Computed values

Formula, Theory, Remark, Dissociation energy at 0 K [eV]
gas-phase NiPr2 elimination from SnH3(NiPr2)⁻ yielding SnH3⁻, ωB97M-V//ωB97X-D3(BJ), not checked against measurements; the ion is at best metastable, 0.35